SrCu2 (No. 141) was studied in r²SCAN, where its basal-plane resistivity due to electron-phonon scattering at 300 K equals 17.48 μΩ·cm, its ρc (phonon-limited, 300 K) equals 8.674 μΩ·cm, its electron-phonon coupling strength λ equals 0.215 and its 300 K electron mean free path equals 14.84 nm.
Mo2B3 (No. 44) was studied in HSE06, where its mean density of states in a window of roughly ±0.2 eV centred on EF equals 0.265 states/eV per atom, its shear modulus (VRH average) equals 234.1 GPa, its VRH-averaged elastic modulus E equals 567.1 GPa, its Poisson's ratio (Hill) equals 0.211, its longitudinal acoustic velocity (polycrystalline average) equals 9.040 km/s and its polycrystalline shear wave velocity equals 5.471 km/s.